Computed values

optB88-vdW//rev-vdW-DF2 gives HCHO* → HCO* + H* on Cp-precovered Rh(111) (1.9 Cp/nm²) (supercell area of 1.57 nm²) (remark: the same calculation in rev-vdW-DF2 missed its lab check on clean surfaces' barriers; any barrier to entering the layer is left out) a saddle-point energy with respect to the gaseous reactant of -0.96 eV.

RPBE on r²SCAN geometries predicts that Mn diffusing by the vacancy mechanism in W (Pm-3n, no. 223) (replacing tungsten, with a tungsten-site vacancy as its partner) (remark: not checked against measurements) has a migration barrier in all three dimensions of 2.73 eV, a maximum saddle-point energy of the dopant-moving jumps, with the lowest dopant–vacancy pair as zero of 2.27 eV and a vacancy–solute binding energy, positive for attraction of 0.02 eV.

r²SCAN+rVV10 gives the etch step *Ga + *PH2 + HBr(g) → *Ga-Br + PH3(g) (HBr turning PH2 into PH3; once the site has reacted with 2 HBr) on unpassivated GaP(110) surface (1.25 nm² supercell) (remark: not checked against measurements) a pre-reaction adsorption energy, negative for a bound state of -0.56 eV, an E_rxn, isolated reactants to isolated products of 0.52 eV, a minimum ΔE_rxn over the sites sampled (separated reactants → separated products) of -0.88 eV and a reaction energy before product desorption, relative to the separated reactants of -0.49 eV.

r²SCAN+rVV10 predicts that the band of the W-F stretch of F bonded to Ru and W (mixed with the skeletal bend at W bonded to five F and three Ru; the lower in wavenumber of 2 such; one mode per cell) at the reacting site after the step WF6 → WF5* + F* on bare Ru(0001) (1.0 nm² cell) (remark: such values missed their lab check in r2SCAN+rVV10; the product may have lower forms) has a harmonic frequency of 372 cm^-1.

optB88-vdW//rev-vdW-DF2 predicts that the reaction Al(iPr-amd)* → Al* + iPr-amd* on Al/Cu-terminated η2-CuAl(001) (axes b < c < a) (iPr-amd: N,N'-diisopropylacetamidinate) (remark: this method puts whole depositions too far uphill) has a ΔE_rxn (species adsorbed separately) of -0.51 eV.

ωB97M-V/SMD//B3LYP-D4 gives the aqueous cleavage of the In-N bond of In(NH2)2(NH3)-NHIn(NH2)2(NH3) (a cluster model of InN) by water (3 further explicit waters, in pure water, hydrolysis) (remark: this method missed its lab check; includes the metal's uptake of water; the metal may hold too few waters; forms with a further bridge, which can be much lower, were left out) a reactant-complex free energy at 25 °C, referenced to the free reactants of -196.6 kJ mol⁻¹, an activation free energy ΔG‡ for breaking the In-N bond at 25 °C (referenced to infinitely separated reactants) of -153.9 kJ mol⁻¹ and a Gibbs energy ΔG of the post-reactive complex relative to the reactants at infinite separation (25 °C) of -168.3 kJ mol⁻¹.

rev-vdW-DF2 predicts that the reaction Al(N(CH3)2)(acac)* → Al(N(CH3)2)* + acac* on Al-terminated Ni2Al3(10-11) (acac: acetylacetonate) (remark: this method missed its lab check) has an activation energy (Ea) relative to the adsorbed reactant state of 1.21 eV.

ωB97M-V/SMD//B3LYP-D4 with no outer waters gives the aqueous conversion of [Co(C4H5O6)(H2O)4]²⁺ (octahedral, singlet, ligand bound by 1 alcohol OH and 1 carboxyl O, protonated at alcohol O, carboxyl O and coordinated alcohol O) to [Co(C4H5O6)(H2O)5]²⁺ (octahedral, quintet, ligand bound by 1 carboxyl O, protonated at alcohol O and carboxyl O ×2) (balanced by liquid water; ligand, in any protonation state: L-tartrate) (remark: not checked against measurements) a ΔG⦵ at 25 °C of 26.9 kJ mol⁻¹.

r²SCAN molecular dynamics predicts that the P PKA in InP (F-43m, no. 216) (PKA bonded to 4 In, 144-atom supercell, T = 0 K, recoil about 3° off [111] and 68° from the direction to a bonded neighbor, impact parameter 2.2 Å with the In atom 4.4 Å ahead, single trajectory at a PKA energy of 9.09 eV) has a PKA displacement at t = 4.31 fs of 0.32 Å, a PKA displacement at t = 5.84 fs of 0.43 Å, a PKA displacement at t = 8.96 fs of 0.66 Å, a PKA displacement at t = 12.2 fs of 0.88 Å, a PKA displacement at t = 17.26 fs of 1.21 Å and a PKA displacement at t = 26.29 fs of 1.77 Å.

r²SCAN+rVV10 predicts that an adjacent Re-on-Mo and O-on-Te substitution pair in suspended monolayer 2H-MoTe2 (remark: not checked against measurements) has a formation energy when neutral (from hcp Re, O2 gas, bcc Mo and solid Te) of -0.29 eV.

ωB97M-V//r²SCAN+rVV10 predicts that the ligand transfer F* + GaCl3 → Cl* + GaFCl2, which hands Cl to a top Mg atom (originally bonded to 5 F) on (110) surface of MgF2 (1.58 nm² supercell) (remark: r2SCAN+rVV10 missed its lab check on barriers; no saddle was found; the ligand ends on another atom) has an activation energy from the adsorbed state of 2.46 eV.

dielectric-dependent r²SCAN hybrid on r²SCAN geometries predicts that Ge-site Ag impurity at the 90-degree Shockley partial dislocation in Ge (Fd-3m, no. 227) (Burgers vector 1/6⟨112⟩, line along ⟨110⟩, glide plane (111), core structure: glide set, with the single-period reconstruction, one defect per 16.1 Å of line) (remark: the same calculation in r2SCAN missed its lab check in Si; an electronic state is unsure) has a binding energy to the dislocation in charge state -1 (positive = attractive) of 1.42 eV.

r²SCAN ΔSCF on r²SCAN+rVV10 geometries gives an N atom (in C2H6N; bonded to 2 C, and to 2 Cu of the surface; one of 2 alike) of the adsorbed product of the step Ti(NMe2)3* → Ti(NMe2)2* + NMe2* (earlier: Ti(NMe2)4 dissociates at its bond to NMe2) on pristine copper (111) substrate (surface concentration Γ = 1.14 nm⁻²) (remark: not checked against measurements; the product may have lower forms) a N 1s BE shift vs. N bonded to 2 C and Ti in Ti(NMe2)4(g) (adsorbate-free surface WF added) of -0.24 eV, an initial-state part of the N 1s shift (relative to N bonded to 2 C and Ti in gaseous Ti(NMe2)4, after adding the adsorbate-free surface's work function) of 2.10 eV and a final-state (screening) part of the N 1s shift (relative to N bonded to 2 C and Ti in gaseous Ti(NMe2)4, after adding the adsorbate-free surface's work function) of -2.34 eV.

HSE06 on r²SCAN geometries predicts that Mo migration by the interstitial mechanism in Ta4N5 (I4/m) (remark: not checked against measurements; a hybrid on so coarse a k-mesh is unreliable in a metal) has a migration barrier in all three dimensions of 5.06 eV.

rev-vdW-DF2 predicts that the reaction TaCl* → Ta* + Cl* on Al-terminated Al3Ta(110) precovered with 8.6 C per nm² (supercell area of 1.4 nm²) (remark: the layer has a lower arrangement that the search missed; the saddle has no imaginary mode on a rigid slab; the surface itself rearranges; may include a further rebuilding of the surface) has a TS Ta···Cl distance (bond cleavage) of 3.14 Å and a ZPVE correction to the forward barrier height of -0.01 eV.

DFT-r2SCAN gives a Zn atom (bonded to 5 O; 3.04 Å from the defect) at an O vacancy (charge +2; the missing O was bonded to 2 Ga and 1 Zn; nearest metals Zn at 2.8 Å, Ga at 2.9 Å, Ga at 3.0 Å, Zn at 3.0 Å and Ga at 3.3 Å) in amorphous Ga-Zn oxide (Ga:Zn = 1:2) (remark: not checked against measurements; a learned potential made the glass; includes a lasting rearrangement of the glass; without the cell's charged background, about 0.2 eV higher per unit of positive charge; with the core hole its sign may differ) an initial-state Zn 1s binding energy relative to the average for zinc in the defect-free film of -0.03 eV and a Zn 1s binding energy shift in the initial-state approximation, relative to the same atom without the defect of 0.44 eV.

RPBE ΔSCF on r²SCAN+rVV10 geometries gives an N atom (bonded to 2 C and Ta) of intact adsorbed Ta(NtBu)(NEt2)3 on pristine iridium (111) substrate (surface concentration Γ = 0.63 nm⁻²) (remark: its lab check passed, but had no case like this) a N 1s core-level binding energy (CLBE, Fermi-level reference, aligned to one measured peak) of 397.79 eV.

HSE06-D3(BJ)//r²SCAN+rVV10 gives the etch step *InBr2 + HBr(g) → *InBr2-Br + H (on 1 Br) (HBr splitting its H-Br bond; once the site has reacted with 2 HBr) on InAs(110) (clean surface) (cell area 1.57 nm²) (remark: its k-points omit Γ, so the gap may be too wide; the reference surface relaxed to a lower form; the saddle covers only a later part of the step; the site starts with other ligands than the equation's) a computed electronic gap of the thin slab model at the TS geometry, counting surface states of 1.87 eV.

rev-vdW-DF2 gives an ordered monolayer of the amine C10H6F17N (R-NH2 → RNH2*, R = 1H,1H,2H,2H-perfluorodecyl) on bare Au(111) (2.29 molecules per nm², 1 per cell) (remark: this kind of calculation missed its lab check; without the herringbone reconstruction) a film thickness from the topmost atom of the uncoated substrate to the topmost atom of the monolayer, ignoring hydrogen of 10.4 Å.

RPBE//r²SCAN+rVV10 predicts that the reaction Sn(CF3COO)3* + CF3COOH(g) → Sn(CF3COO)4* + H* (on O) at a top Sn atom (originally bonded to 5 O) on clean SnO2(110) (rutile) (1.29 nm² supercell) (remark: not checked against measurements; a state may be metastable; crowded by its periodic images; sensitive to the slab's thickness) has a reaction energy of the ligand's uptake of 0.31 eV.

DFT-PBEsol gives Zn at the Rh(111)/TaN(0001) coincidence interface with N-terminated WC-type TaN (solute coverage 1 atom per 1.00 nm², 16:13 coincidence cell, 13.9° rotation, TaN strained 1.5% and 1.5%) (remark: the same calculation in r2SCAN missed its lab check; an idealized interface, with no sites tried inside the TaN; the fracture surfaces are metastable) a Rice-Wang change in work of separation per solute atom, solute on the TaN fracture surface (negative if embrittling) of 0.82 eV.

DFT-r2SCAN predicts that an interstitial Cd atom in HfN (Fm-3m, no. 225) (remark: not checked against measurements; it pushes an atom of N off its site) has a dissolution energy of Cd, referenced to bulk Cd of 12.37 eV.

ωB97M-V with measured sublimation enthalpies and rev-vdW-DF2's formation energy of the solid gives the reaction NbCp(CO)4(g) + 4 SiH3Cl(g) → NbSi2(s) + 2 SiH2Cl2(g) + 5/3 CH3CCH(g) + 4 CO(g) + 19/6 H2(g) (remark: this method missed its lab check) an enthalpy change of the reaction at 298 K of 1.64 eV.

DFT-r2SCAN gives a Zn atom (bonded to 4 O; 3.93 Å from the defect) at an O vacancy (charge +2; the missing O was bonded to 1 In and 2 Zn; nearest metals Zn at 1.9 Å, Zn at 2.2 Å, Zn at 2.6 Å, In at 3.0 Å and In at 3.4 Å) in amorphous 1:1:4 indium-gallium-zinc oxide (remark: not checked against measurements; a learned potential made the glass; without the cell's charged background, about 0.2 eV higher per unit of positive charge; with the core hole its sign may differ) an initial-state Zn 1s binding energy relative to the average for zinc in the defect-free film of 0.05 eV and a Zn 1s binding energy shift in the initial-state approximation, relative to the same atom without the defect of -0.02 eV.

RPBE//r²SCAN+rVV10 predicts that the reaction PH3(g) → PH2* + H* (dissociative adsorption; PH2 goes to the B atom and H to the Ge atom) at the two atoms of one dimer (bare Ge and bare B) on clean Ge(001) 2×1 (2.56 nm² supercell) (remark: not checked against measurements) has an adsorption energy prior to reaction, negative for binding of -0.77 eV, an energy of the product relative to the separated reactants of -0.87 eV and an energy of reaction from isolated reactants to product, at the best site identified of -1.19 eV.

r²SCAN+rVV10 gives a short-circuited TiN(111)/ZrO2(001)/TiN(111) capacitor with a polar Pca2_1 film and Ti-terminated electrodes (8 cation planes thick, rock-salt TiN strained to fit the film, abrupt single-domain model, polarization counted from cubic fluorite, with 1/2 F added for each outermost cation at its top interface, polarized away from the top interface, at the interface that the polarization points toward) (remark: not checked against measurements; the film reconstructed here) a distance along the interface normal from the film's last cations to the 1st electrode layer of 2.60 Å, a buckling of the first electrode layer of 0.28 Å, a σ_Bader (electrode half next to the interface) of 5.71 e/nm², an average Bader charge of the film's outermost O atoms of -1.42 e and a largest outward offset of the film's O from its terminal cation layer of 1.52 Å.

DFT-r2SCAN gives the P-4m2 phase of Si3Ge in which thallium substitutes for 4.17% of the silicon atoms (1.5×10²¹ dopants per cm³) (ordered (non-random) alloy, ordered array of neutral dopants, site adjacent to 2 Si and 2 Ge atoms, undoped-host r2SCAN cell, site point group C2v, SOC off) (remark: not checked against measurements; another form is close in energy, and other methods may prefer it) a shift on doping of the fourth-lowest level into which the valence band edge splits of 0.372 eV and a spectral weight of the fourth-lowest level into which the valence band edge splits of 38 %.

ωB97M-V/SMD//B3LYP-D4 predicts that Si-N bond breaking by H2O (aqueous, Si3N4 cluster model Si(NH2)3-NH2) (associative route in pure H₂O, 4 explicit waters in addition to the reactants) (remark: this method missed its lab check) has a reactant-complex free energy at 25 °C, referenced to the free reactants of 11.5 kJ mol⁻¹, a free energy of the Si–O bond-forming transition state TS1 relative to the isolated reactants at 25 °C of 75.7 kJ mol⁻¹, a G(first intermediate, adduct) − G(separated reactants) at 25 °C of -6.9 kJ mol⁻¹, a relative Gibbs energy of the adduct INT2 (25 °C, separated reactants as zero) of -4.7 kJ mol⁻¹, a Gibbs energy of the Si–N cleavage transition state (TS2) at 25 °C measured from the reactants at infinite separation of -4.3 kJ mol⁻¹ and a Gibbs energy ΔG of the post-reactive complex relative to the reactants at infinite separation (25 °C) of -71.2 kJ mol⁻¹.

PBEsol ΔSCF on r²SCAN geometries predicts that an Y substitutional on Hf adjacent to a Ta substitutional on Hf in monoclinic HfO2 (P21/c, no. 14) (charge 0, atom: Y with 7 O at 2.16 to 2.33 Å, part of the defect) (remark: such values missed their lab check, which had only other elements) has an Y 3d XPS chemical shift vs. Y on the Hf site (q = -1) of 0.29 eV.

DFT-PBEsol predicts that non-polar orthorhombic (Pbcn) ZrO2 with N on 3.12% of the anion sites and Cl on 3.12% of the anion sites (stress-free, Zr32O60N2Cl2 cell) (remark: not checked against measurements) has a shortest lattice parameter of the pseudocubic cell of 5.034 Å, an intermediate pseudocubic lattice parameter of 5.218 Å and a longest cell edge in the pseudocubic setting of 5.668 Å.

r²SCAN ΔSCF on HSE06+D3(BJ) geometries gives an S atom (bonded to 3 Mo at 2.39 Å; 3.1 Å from the defect's centre; 1.5 Å into the monolayer MoS2 from the interface) at an O dangling bond (backed by two Al) (charge -1; 1.1 Å into the amorphous Al2O3 from the interface) in a stack of a-Al2O3/1L-MoS2 heterostructure (remark: atoms' shifts narrowly missed their lab check; one small model of the interface; includes a wider rearrangement of the stack) a S 2p core-level shift relative to the same atom in the defect-free structure of -0.30 eV.

DFT-r2SCAN predicts that an O atom (bonded to 3 In and 1 Zn; 3.73 Å from the defect) at interstitial H (charge +1; as a hydroxyl; nearest metals Zn at 2.6 Å, In at 2.6 Å, Ga at 2.6 Å, In at 2.7 Å and Zn at 2.8 Å) in amorphous form of InGaZnO4 (remark: not checked against measurements; a learned potential made the glass; includes a lasting rearrangement of the glass; without the cell's charged background, about 0.2 eV higher per unit of positive charge; with the core hole its sign may differ) has an initial-state O 1s binding energy relative to the average for oxygen in the defect-free film of -0.04 eV and an O 1s binding energy shift in the initial-state approximation, relative to the same atom without the defect of -0.02 eV.